Simulation summary

Al2 As3 Ga2 Sb1 (R3m) (biaxially strained by +4.5% in the (11-20) plane) was studied in PET-OMat-S (machine-learned potential), where its total energy per atom referenced to zero strain equals 37.48 meV atom⁻¹ and its average in-plane stress (σxx + σyy)/2 (tensile > 0) equals 4.958 GPa.
Within SevenNet-l3i5 (machine-learned potential), Cd4 Hg1 Te5 (Imm2) (uniaxial strain ε = +0.5% along [100]) is found to have a total energy per atom referenced to zero strain of 0.093 meV atom⁻¹ and an axial stress under uniaxial loading (tensile positive) of 0.163 GPa.
Within PET-OMAD-S (machine-learned potential), Mg2Zn3O5 (R-3m) (+1% uniaxial strain along [11-20]) is found to have a total energy per atom referenced to zero strain of 0.700 meV atom⁻¹ and an axial stress under uniaxial loading (tensile positive) of 2.334 GPa.
Within rVV10, ZrSn3Se8 (P-3m1) (-0.75% biaxial strain in the (0001) plane) is found to have a total energy per atom referenced to zero strain of 1.029 meV atom⁻¹ and an average in-plane stress (σxx + σyy)/2 (tensile > 0) of -0.829 GPa.
Within rev-vdW-DF2, Bi1 Ge1 Sb3 Te7 (P3m1) (+1.5% (0001) biaxial strain, out-of-plane dimension fixed) is found to have a total energy per atom referenced to zero strain of 4.113 meV atom⁻¹ and an average in-plane stress (σxx + σyy)/2 (tensile > 0) of 1.342 GPa.
Co6 Pd1 (C2/m) (biaxially strained by -2.4% in the (001) plane) was studied in DFT-PBEsol (remark: doubtful), where its total energy per atom referenced to zero strain equals 14.57 meV atom⁻¹.
Co3 Ni1 Si8 (Cmmm) (uniaxial strain ε = +2% along [010]) was studied in GFN1-xTB (tight binding), where its total energy per atom referenced to zero strain equals 0.946 meV atom⁻¹ and its axial stress under uniaxial loading (tensile positive) equals 1.084 GPa.
cubic perovskite barium metatitanate (sheared by +5.4% between the [110] and [001] axes) was studied in DFT (LDA), where its total energy per atom referenced to zero strain equals 14.88 meV atom⁻¹ and its τ equals 7.183 GPa.
Al3 As5 Ga3 Sb1 (P3m1) (biaxially strained by -2% in the (0001) plane) was studied in DFT-r2SCAN, where its total energy per atom referenced to zero strain equals 10.06 meV atom⁻¹ and its average in-plane stress (σxx + σyy)/2 (tensile > 0) equals -3.496 GPa.
Ba2 O6 Sn1 Ti1 (Pmm2) (biaxially strained by -1% in the (001) plane) was studied in rigid-ion Morse (force field) (remark: doubtful), where its total energy per atom referenced to zero strain equals 2.264 meV atom⁻¹ and its average in-plane stress (σxx + σyy)/2 (tensile > 0) equals -2.760 GPa.
Within PET-OMAD-S (machine-learned potential), hexagonal lanthanum sesquioxide (biaxially strained by -0.8% in the (0001) plane) (remark: doubtful: it relaxed to a cell whose proportions differ from the given one's by over 8%) is found to have a total energy per atom referenced to zero strain of 1.595 meV atom⁻¹ and an average in-plane stress (σxx + σyy)/2 (tensile > 0) of -1.603 GPa.
CaZrO3 (calcium zirconium trioxide) (P3m1) (biaxially strained by +1% in the (0001) plane) was studied in SevenNet-l3i5+D3(BJ) (machine-learned potential), where its total energy per atom referenced to zero strain equals 2.262 meV atom⁻¹ and its average in-plane stress (σxx + σyy)/2 (tensile > 0) equals 2.792 GPa.